Calculations on a surface Zn atom (bonded to 3 O, and to N of the adsorbate; 0.3 Å above the adsorbate-free surface's top heavy atom) beside the adsorbed product of the step SiH2(NEt2)2 → SiH2(NEt2)* + NEt2* on ZnO(10-10) (wurtzite, clean surface) (areal coverage of 0.75 per square nanometer) with r2SCAN on r2SCAN+rVV10 geometries (remark: the product may have lower forms) yield a ground-state partial charge on Zn from Bader analysis of 1.23 e and a Bader atomic charge q(Zn) in the core-hole final state, hole charge counted of 1.73 e.